DFT results

At the PET-OMAD-S (machine-learned potential) level, 1T-niobium disulphide (remark: doubtful: it includes the strain energy of another functional's geometry) shows an E_f of -1.09 eV/atom. Experiment gives NbS2 (phase not stated) a formation enthalpy of -356 kJ/mol (298.15 K). At the MACE-MPA-0 (machine-learned potential) level, tetragonal intermetallic Al4W5 in I4/mmm, tetragonal shows an E_f of 0.03 eV/atom. At the PET-MAD-S 1.6 (machine-learned potential) level, orthorhombic intermetallic TiNbRh6Pb4 in Cmmm, orthorhombic (remark: doubtful: it relaxed to a cell whose proportions differ from the given one's by over 8%) shows an E_f of -0.23 eV/atom. At the r2SCAN meta-GGA level, trigonal intermetallic Sc2CuIn3 in P3m1, trigonal shows an E_f of -0.42 eV/atom. According to SevenNet-0+D3(BJ) (machine-learned potential), triclinic C18H22N2O4 in P-1, triclinic has an E_f of -0.34 eV/atom. According to DFT (PBEsol), Na2MnSnTe4 in P-4 has an E_f of -0.37 eV/atom. According to DFT (PBEsol), orthorhombic intermetallic Ta3Nb in Cmcm, orthorhombic has an E_f of 0.00 eV/atom. At the r2SCAN meta-GGA level, rhombohedral MoWB4 (molybdenum tungsten boride) in R-3m, rhombohedral (R-3m order with 14% unlike pairs) shows an E_f of -0.39 eV/atom. At the rSCAN level, tetragonal intermetallic MgZrCd in P4/nmm, tetragonal shows an E_f of -0.12 eV/atom. According to r²SCAN+D3(BJ), monoclinic PdTa2Se6 (palladium tantalum selenide) in C2/m, monoclinic has an E_f of -0.68 eV/atom. According to r2SCAN meta-GGA, orthorhombic Sc5Ga3N8 (scandium gallium nitride) in C222, orthorhombic has an E_f of -1.40 eV/atom. According to DFT-LDA, tetragonal intermetallic La12Sn3Al in P4/mmm, tetragonal (remark: doubtful: it includes the strain energy of another functional's geometry) has an E_f of -0.42 eV/atom. According to MACE-MPA-0 (machine-learned potential), orthorhombic intermetallic Nb6MoPd in Cmmm, orthorhombic has an E_f of -0.11 eV/atom. At the HSE06 hybrid DFT level, rock-salt tin(II) sulfide shows an E_f of -0.33 eV/atom. Measurements on SnS (Pnma) find a formation enthalpy of -100 kJ/mol (298 K). At the r2SCAN meta-GGA level, Sn4Zn4SeSTe6 in P-1 shows an E_f of -0.27 eV/atom. At the DFT (PBEsol) level, trigonal Mg3Cu2Zn2P4 (magnesium copper zinc phosphide) in P-3m1, trigonal shows an E_f of -0.40 eV/atom.